{"formula": "freestanding (111)-oriented Hf0.5Zr0.5O2 thin film 5 cation layers thick, cut from the ferroelectric orthorhombic Pca2_1 phase", "case": "spontaneous polarization along c, Hf/Zr/Hf/Zr plane sequence, 4 H2O/45 Å² adsorbed on each face, 1 H⁺/45 Å² shifted from the + face to the − face", "xc": "r2SCAN+rVV10", "remark": "not checked against measurements", "surface stress perpendicular to the cell's 7.14 Å edge (positive if tensile) [N/m]": 0.74}